r²SCAN+rVV10 gives MgK₂Se₂ (Ibam, orthorhombic) a formation energy per atom of -1.5 eV atom⁻¹.
r2SCAN gives Zn₁₂Mg₄TeS₁₅ (R3m, rhombohedral) a formation energy per atom of -1.1 eV atom⁻¹.
HSE06 predicts that CeGeO4 (I41/amd) has a formation energy per atom of -2.6 eV atom⁻¹.
r2SCAN predicts that Ta₃₂PbBa₇O₈₈ (P312, trigonal) has a formation energy per atom of -3.2 eV atom⁻¹.
PBEsol predicts that Ti3CuO (Cmcm) has a formation energy per atom of -1.2 eV atom⁻¹.
r²SCAN+rVV10 gives AgLaOS (P4/nmm, tetragonal) a formation energy per atom of -2.3 eV atom⁻¹.
r2SCAN gives Ga₃Cu₁₁ (Amm2, orthorhombic) a formation energy per atom of -0.1 eV atom⁻¹.
r²SCAN+rVV10 gives B₂Te₃ (Imm2, orthorhombic) (NM calculation) a formation energy per atom of 0.3 eV atom⁻¹.